First-principles data

* monoclinic ZrO2 [P21/c], (010) surface, 5.2 Å film: LDA EA 1.92 eV; vs experiment: ZrO2 (phase not stated): electron affinity 2.5 eV
* orthorhombic Hf2ZrC3 [Immm, #71]: r²SCAN calculated bandgap 0.00 eV
* rhombohedral AgAuCd2Sb2(11-20) surface [R3m, #160], 9.4 Å film: GGA-PBE avg. NN distance r_NN 2.842 angstrom, distance between the top and bottom atomic planes of the slab 7.218 angstrom, smallest interatomic separation 2.795 angstrom
* ZnAl2O4 spinel, Li(Zn) center, 1 in 4: LDA (remark: doubtful: the moment doesn't fit the electron count, so bands are partly filled on this k-mesh) calculated maximum bandgap in the neighbourhood of the Fermi energy 4.643 eV, calculated energy gap between occupied and unoccupied states 0.000 eV